Relaxed structures from a DFT study of the etch step (*Ge)(*GeH)GeF2 + HCl(g) → (*GeH)GeClF2 + *GeH (HCl breaking the Ge-Ge back bond; once the site has reacted with 1 HF) on Ge(110), with one H on each top Ge atom

They can include metastable forms, forms that only their symmetry keeps from distorting, and reference structures, such as a clean host or a free molecule. Many lattices were held, and may come from another functional. Learned potentials proposed many of the starting structures, and made any amorphous part.

A slab (1 Cl, 2 F, 60 Ge and 25 H atoms), relaxed in r2SCAN+rVV10 with the first 24 atoms held:
88
Lattice="11.9997 0 0 0 11.3135 0 0 0 27.5" pbc="T T F"
H 2 0.518 6
H 6 0.518 6
H 10 0.518 6
H 0 3.724 6
H 4 3.724 6
H 8 3.724 6
H 2 6.175 6
H 6 6.175 6
H 10 6.175 6
H 0 9.381 6
H 4 9.381 6
H 8 9.381 6
Ge 2 1.414 7.253
Ge 6 1.414 7.253
Ge 10 1.414 7.253
Ge 0 2.828 7.253
Ge 4 2.828 7.253
Ge 8 2.828 7.253
Ge 2 7.071 7.253
Ge 6 7.071 7.253
Ge 10 7.071 7.253
Ge 0 8.485 7.253
Ge 4 8.485 7.253
Ge 8 8.485 7.253
Ge 9.99 0.008 9.239
Ge 0.003 4.235 9.235
Ge 4.006 4.24 9.231
Ge 7.997 4.234 9.249
Ge 10.003 5.645 9.23
Ge 1.999 5.655 9.233
Ge 6.004 5.658 9.238
Ge 4.004 9.905 9.234
Ge 7.999 9.901 9.245
Ge 11.982 9.912 9.228
Ge 1.996 11.304 9.231
Ge 5.999 0.009 9.259
Ge 2.002 1.394 11.229
Ge 0.005 2.81 11.224
Ge 3.988 2.826 11.226
Ge 10.008 7.048 11.225
Ge 1.972 7.133 11.18
Ge 6.016 7.078 11.228
Ge 4.008 8.491 11.226
Ge 8.026 8.478 11.239
Ge 11.974 8.52 11.226
Ge 6.001 1.405 11.294
Ge 10.002 1.39 11.258
Ge 8.004 2.81 11.253
Ge 3.9 4.383 13.103
Ge 0.013 4.235 13.199
Ge 7.968 4.222 13.246
Ge 9.999 5.608 13.204
Ge 5.977 5.66 13.213
Ge 1.921 5.763 13.165
Ge 2.02 11.309 13.24
Ge 8.048 9.814 13.292
Ge 0.007 9.896 13.257
Ge 3.992 9.855 13.259
Ge 6.029 11.207 13.253
Ge 10.006 11.31 13.281
H 5.201 2.39 14.764
Ge 3.832 3.053 15.096
Ge 2.044 1.439 15.207
Ge 0.068 2.84 15.193
Ge 5.995 7.03 15.218
Ge 10.041 6.986 15.191
Ge 1.992 7.086 15.211
Ge 4.011 8.438 15.241
Ge 11.986 8.45 15.226
Ge 10.093 1.45 15.251
Ge 8.115 2.869 15.286
Ge 8.039 8.337 15.258
Ge 6.488 1.051 15.38
F 7.511 11.19 16.235
H 0.077 3.753 16.443
H 4.043 3.839 16.402
H 1.979 6.106 16.41
H 5.958 6.09 16.448
H 10.094 6.06 16.432
H 2.122 0.604 16.501
H 10.139 0.58 16.523
H 8.062 3.771 16.54
H 11.948 9.35 16.485
H 4.009 9.36 16.48
H 8.105 9.089 16.593
F 5.246 0.968 16.666
H 4.441 0.158 18.073
Cl 3.693 10.937 18.983

A slab (1 Cl, 2 F, 60 Ge and 25 H atoms), relaxed in r2SCAN+rVV10 with the first 24 atoms held:
88
Lattice="11.9997 0 0 0 11.3135 0 0 0 27.5" pbc="T T F"
H 2 0.518 6
H 6 0.518 6
H 10 0.518 6
H 0 3.724 6
H 4 3.724 6
H 8 3.724 6
H 2 6.175 6
H 6 6.175 6
H 10 6.175 6
H 0 9.381 6
H 4 9.381 6
H 8 9.381 6
Ge 2 1.414 7.253
Ge 6 1.414 7.253
Ge 10 1.414 7.253
Ge 0 2.828 7.253
Ge 4 2.828 7.253
Ge 8 2.828 7.253
Ge 2 7.071 7.253
Ge 6 7.071 7.253
Ge 10 7.071 7.253
Ge 0 8.485 7.253
Ge 4 8.485 7.253
Ge 8 8.485 7.253
Ge 9.995 0.005 9.238
Ge 0.002 4.242 9.236
Ge 4.001 4.247 9.234
Ge 1.998 5.658 9.236
Ge 6.003 5.656 9.239
Ge 10.003 5.654 9.24
Ge 4 9.9 9.236
Ge 8.003 9.898 9.237
Ge 11.992 9.903 9.235
Ge 1.998 11.312 9.238
Ge 6 11.308 9.226
Ge 8.001 4.24 9.251
Ge 2.004 1.415 11.231
Ge 5.992 1.402 11.215
Ge 10.003 1.413 11.239
Ge 0.002 2.832 11.236
Ge 4.001 2.834 11.227
Ge 1.989 7.086 11.218
Ge 6.01 7.07 11.233
Ge 10.004 7.051 11.246
Ge 4.005 8.484 11.233
Ge 8.014 8.479 11.231
Ge 11.994 8.495 11.231
Ge 7.991 2.812 11.252
Ge 2.034 0.001 13.225
Ge 7.943 4.242 13.249
Ge 11.996 4.226 13.248
Ge 3.961 4.286 13.193
Ge 1.968 5.688 13.212
Ge 0.022 9.91 13.229
Ge 4.014 9.881 13.241
Ge 8.019 9.874 13.234
Ge 6.022 11.266 13.165
Ge 10.007 11.303 13.225
Ge 9.988 5.639 13.261
Ge 5.967 5.684 13.251
H 6.063 0.872 14.396
Ge 2.072 1.407 15.211
Ge 10.089 1.376 15.22
Ge 0.07 2.774 15.216
Ge 1.999 7.089 15.209
Ge 6.008 7.09 15.244
Ge 10.022 7.1 15.222
Ge 0.016 8.491 15.204
Ge 4.002 8.467 15.231
Ge 8.015 8.471 15.229
Ge 3.85 3.04 15.26
Ge 8.35 3.063 15.373
H 5.233 2.405 15.467
H 8.97 4.16 16.28
H 3.582 4.023 16.412
H 2.091 0.52 16.476
H 10.036 0.487 16.482
H 0.042 3.668 16.479
H 1.976 6.176 16.457
H 6.007 6.155 16.477
H 10.063 6.236 16.504
H 0.018 9.396 16.46
H 3.972 9.383 16.476
H 8.028 9.385 16.473
Ge 6.961 2.223 17.193
Cl 6 0.295 17.267
F 5.846 3.324 17.938
F 8.165 2.073 18.441

A slab (1 Cl, 2 F, 60 Ge and 25 H atoms), relaxed in r2SCAN+rVV10 with the first 24 atoms held:
88
Lattice="11.9997 0 0 0 11.3135 0 0 0 27.5" pbc="T T F"
H 2 0.518 6
H 6 0.518 6
H 10 0.518 6
H 0 3.724 6
H 4 3.724 6
H 8 3.724 6
H 2 6.175 6
H 6 6.175 6
H 10 6.175 6
H 0 9.381 6
H 4 9.381 6
H 8 9.381 6
Ge 2 1.414 7.253
Ge 6 1.414 7.253
Ge 10 1.414 7.253
Ge 0 2.828 7.253
Ge 4 2.828 7.253
Ge 8 2.828 7.253
Ge 2 7.071 7.253
Ge 6 7.071 7.253
Ge 10 7.071 7.253
Ge 0 8.485 7.253
Ge 4 8.485 7.253
Ge 8 8.485 7.253
Ge 9.989 0.009 9.237
Ge 0.003 4.236 9.232
Ge 4.008 4.239 9.234
Ge 7.998 4.233 9.249
Ge 10.002 5.646 9.229
Ge 2.001 5.654 9.232
Ge 6.005 5.657 9.241
Ge 4.008 9.903 9.234
Ge 8 9.903 9.242
Ge 11.984 9.915 9.226
Ge 2.002 11.304 9.231
Ge 5.999 0.009 9.26
Ge 2.007 1.394 11.229
Ge 0.009 2.804 11.213
Ge 3.992 2.832 11.235
Ge 10.005 7.049 11.222
Ge 1.971 7.133 11.175
Ge 6.017 7.076 11.234
Ge 4.01 8.49 11.226
Ge 8.023 8.48 11.234
Ge 11.974 8.52 11.221
Ge 5.999 1.402 11.296
Ge 10.001 1.395 11.254
Ge 7.999 2.811 11.254
Ge 3.906 4.395 13.112
Ge 0.015 4.227 13.184
Ge 9.999 5.594 13.19
Ge 5.982 5.68 13.241
Ge 1.92 5.762 13.158
Ge 2.022 11.305 13.238
Ge 7.96 4.217 13.253
Ge 8.053 9.82 13.283
Ge 0.009 9.893 13.254
Ge 3.995 9.853 13.259
Ge 6.029 11.209 13.26
Ge 10.009 11.311 13.272
H 5.21 2.436 14.79
Ge 3.818 3.065 15.106
Ge 2.041 1.437 15.204
Ge 10.085 1.445 15.244
Ge 0.061 2.836 15.181
Ge 10.052 6.968 15.172
Ge 1.998 7.079 15.206
Ge 8.072 8.344 15.246
Ge 11.989 8.439 15.217
Ge 8.101 2.855 15.292
Ge 6.008 7.062 15.252
Ge 4.006 8.449 15.251
Ge 6.436 1.063 15.391
F 7.449 11.196 16.299
H 0.07 3.756 16.426
H 4.011 3.847 16.417
H 1.978 6.099 16.404
H 10.101 6.05 16.419
H 2.113 0.607 16.501
H 10.139 0.567 16.511
H 8.052 3.753 16.547
H 5.976 6.116 16.476
H 11.933 9.333 16.479
H 3.97 9.385 16.477
F 5.185 0.93 16.636
H 8.223 9.113 16.561
H 6.544 10.355 17.752
Cl 6.118 9.531 18.653

A slab (1 Cl, 2 F, 60 Ge and 25 H atoms), relaxed in r2SCAN+rVV10 with the first 24 atoms held:
88
Lattice="11.9997 0 0 0 11.3135 0 0 0 27.5" pbc="T T F"
H 2 0.518 6
H 6 0.518 6
H 10 0.518 6
H 0 3.724 6
H 4 3.724 6
H 8 3.724 6
H 2 6.175 6
H 6 6.175 6
H 10 6.175 6
H 0 9.381 6
H 4 9.381 6
H 8 9.381 6
Ge 2 1.414 7.253
Ge 6 1.414 7.253
Ge 10 1.414 7.253
Ge 0 2.828 7.253
Ge 4 2.828 7.253
Ge 8 2.828 7.253
Ge 2 7.071 7.253
Ge 6 7.071 7.253
Ge 10 7.071 7.253
Ge 0 8.485 7.253
Ge 4 8.485 7.253
Ge 8 8.485 7.253
Ge 9.991 0.007 9.238
Ge 0 4.237 9.233
Ge 4.005 4.242 9.231
Ge 7.999 4.235 9.247
Ge 1.998 5.656 9.232
Ge 6.005 5.659 9.239
Ge 10.001 5.651 9.234
Ge 4.007 9.904 9.234
Ge 8.001 9.899 9.247
Ge 11.984 9.913 9.227
Ge 2 11.302 9.23
Ge 6.001 0.005 9.255
Ge 2.003 1.392 11.227
Ge 0.006 2.808 11.218
Ge 3.987 2.823 11.223
Ge 8.004 2.808 11.247
Ge 1.974 7.13 11.18
Ge 6.018 7.079 11.228
Ge 10.005 7.056 11.23
Ge 4.008 8.491 11.226
Ge 11.977 8.522 11.227
Ge 5.997 1.405 11.282
Ge 10.002 1.391 11.255
Ge 8.021 8.488 11.251
Ge 3.913 4.361 13.109
Ge 0.019 4.231 13.193
Ge 7.97 4.219 13.24
Ge 10.004 5.604 13.201
Ge 1.934 5.749 13.158
Ge 5.978 5.656 13.209
Ge 2.023 11.312 13.243
Ge 10.003 0.003 13.281
Ge 3.985 9.85 13.261
Ge 8.036 9.831 13.306
Ge 0.006 9.903 13.256
Ge 6.005 11.224 13.252
Ge 2.07 1.438 15.213
H 5.278 2.67 15.187
Ge 0.085 2.839 15.19
Ge 3.794 3.129 15.164
Ge 5.992 7.024 15.215
Ge 10.037 6.986 15.184
Ge 1.984 7.076 15.203
Ge 4.004 8.426 15.239
Ge 11.984 8.447 15.216
Ge 10.105 1.453 15.253
Ge 8.125 2.872 15.284
Ge 8.034 8.338 15.263
Ge 6.489 1.053 15.379
F 7.544 11.192 16.193
H 0.093 3.761 16.434
H 3.664 4.056 16.388
H 1.957 6.112 16.412
H 5.956 6.079 16.44
H 10.098 6.064 16.428
H 2.13 0.596 16.505
H 10.152 0.583 16.524
H 8.05 3.774 16.536
H 4.004 9.338 16.484
H 11.946 9.338 16.48
H 8.108 9.072 16.607
F 5.247 0.864 16.653
H 4.542 0.067 18.08
Cl 3.857 10.854 19.043

A slab (1 Cl, 2 F, 60 Ge and 25 H atoms), relaxed in r2SCAN+rVV10 with the first 24 atoms held:
88
Lattice="11.9997 0 0 0 11.3135 0 0 0 27.5" pbc="T T F"
H 2 0.518 6
H 6 0.518 6
H 10 0.518 6
H 0 3.724 6
H 4 3.724 6
H 8 3.724 6
H 2 6.175 6
H 6 6.175 6
H 10 6.175 6
H 0 9.381 6
H 4 9.381 6
H 8 9.381 6
Ge 2 1.414 7.253
Ge 6 1.414 7.253
Ge 10 1.414 7.253
Ge 0 2.828 7.253
Ge 4 2.828 7.253
Ge 8 2.828 7.253
Ge 2 7.071 7.253
Ge 6 7.071 7.253
Ge 10 7.071 7.253
Ge 0 8.485 7.253
Ge 4 8.485 7.253
Ge 8 8.485 7.253
Ge 1.998 -0.001 9.239
Ge 9.995 0.005 9.236
Ge 0.001 4.243 9.234
Ge 3.998 4.245 9.234
Ge 1.998 5.658 9.235
Ge 6 5.653 9.236
Ge 10 5.652 9.239
Ge 4 9.9 9.235
Ge 8.002 9.898 9.237
Ge 11.992 9.904 9.235
Ge 6 11.311 9.23
Ge 7.998 4.239 9.253
Ge 2.004 1.415 11.232
Ge 5.991 1.401 11.225
Ge 10.003 1.417 11.233
Ge 0.003 2.834 11.233
Ge 3.999 2.834 11.229
Ge 10.004 7.049 11.245
Ge 1.989 7.085 11.218
Ge 6.007 7.063 11.23
Ge 4.003 8.48 11.229
Ge 8.011 8.47 11.225
Ge 11.995 8.493 11.23
Ge 7.989 2.813 11.26
Ge 0 4.231 13.243
Ge 3.961 4.278 13.201
Ge 1.973 5.69 13.214
Ge 0.022 9.908 13.226
Ge 4.012 9.875 13.234
Ge 8.016 9.867 13.222
Ge 2.034 11.312 13.225
Ge 6.02 11.256 13.172
Ge 10.004 11.296 13.208
Ge 7.942 4.237 13.265
Ge 9.986 5.638 13.264
Ge 5.965 5.679 13.251
H 6.063 0.834 14.423
Ge 2.074 1.405 15.212
Ge 10.099 1.367 15.201
Ge 0.074 2.771 15.202
Ge 2.001 7.092 15.211
Ge 6.004 7.093 15.237
Ge 10.015 7.101 15.224
Ge 0.012 8.487 15.203
Ge 4.004 8.476 15.233
Ge 8.008 8.477 15.226
Ge 3.864 3.024 15.267
H 5.238 2.368 15.445
Ge 8.359 3.053 15.399
H 8.995 4.141 16.304
H 3.612 4.009 16.42
H 2.077 0.518 16.477
H 10.078 0.464 16.453
H 0.027 3.659 16.469
H 1.976 6.175 16.457
H 6.012 6.161 16.474
H 10.052 6.233 16.504
H 0.01 9.394 16.458
H 3.993 9.399 16.472
H 8.004 9.406 16.461
F 6.229 0.565 16.933
Ge 6.987 2.113 17.189
F 5.727 3.045 17.939
Cl 8.334 1.731 18.822

A slab (1 Cl, 2 F, 60 Ge and 25 H atoms), relaxed in r2SCAN+rVV10 with the first 24 atoms held:
88
Lattice="11.9997 0 0 0 11.3135 0 0 0 27.5" pbc="T T F"
H 2 0.518 6
H 6 0.518 6
H 10 0.518 6
H 0 3.724 6
H 4 3.724 6
H 8 3.724 6
H 2 6.175 6
H 6 6.175 6
H 10 6.175 6
H 0 9.381 6
H 4 9.381 6
H 8 9.381 6
Ge 2 1.414 7.253
Ge 6 1.414 7.253
Ge 10 1.414 7.253
Ge 0 2.828 7.253
Ge 4 2.828 7.253
Ge 8 2.828 7.253
Ge 2 7.071 7.253
Ge 6 7.071 7.253
Ge 10 7.071 7.253
Ge 0 8.485 7.253
Ge 4 8.485 7.253
Ge 8 8.485 7.253
Ge 9.996 0.006 9.238
Ge 0.002 4.243 9.235
Ge 3.999 4.244 9.235
Ge 2 5.659 9.237
Ge 6 5.654 9.237
Ge 10.001 5.653 9.238
Ge 4.001 9.895 9.241
Ge 8.003 9.898 9.237
Ge 11.994 9.906 9.233
Ge 2.001 11.312 9.238
Ge 5.999 11.309 9.231
Ge 7.999 4.24 9.251
Ge 2.005 1.413 11.234
Ge 5.992 1.402 11.225
Ge 10.005 1.415 11.239
Ge 0.005 2.833 11.236
Ge 4 2.834 11.232
Ge 1.988 7.085 11.222
Ge 6.007 7.068 11.231
Ge 10.006 7.052 11.243
Ge 4.004 8.482 11.241
Ge 8.012 8.474 11.227
Ge 11.995 8.497 11.228
Ge 7.991 2.812 11.254
Ge 2.031 0.002 13.231
Ge 7.94 4.246 13.249
Ge 3.962 4.281 13.203
Ge 1.968 5.686 13.218
Ge 0.021 9.908 13.228
Ge 4.012 9.882 13.246
Ge 8.015 9.87 13.228
Ge 6.02 11.265 13.18
Ge 10.004 11.297 13.218
Ge 11.997 4.223 13.25
Ge 9.987 5.636 13.256
Ge 5.963 5.687 13.251
H 6.067 0.855 14.424
Ge 2.072 1.41 15.217
Ge 10.087 1.368 15.213
Ge 0.066 2.767 15.216
Ge 1.996 7.089 15.214
Ge 6.005 7.095 15.242
Ge 10.016 7.093 15.218
Ge 0.008 8.485 15.203
Ge 3.999 8.472 15.238
Ge 8.014 8.47 15.223
Ge 3.857 3.036 15.276
Ge 8.373 3.077 15.374
H 5.231 2.389 15.492
H 9.05 4.177 16.237
H 3.581 4.025 16.421
H 2.085 0.517 16.478
H 10.03 0.483 16.478
H 0.022 3.66 16.479
H 1.97 6.176 16.461
H 6.011 6.159 16.475
H 10.053 6.228 16.499
H -0.001 9.391 16.458
H 3.978 9.387 16.484
H 8.03 9.386 16.467
Ge 7.02 2.295 17.244
Cl 6.098 0.351 17.337
F 5.867 3.387 17.946
F 8.221 2.208 18.498
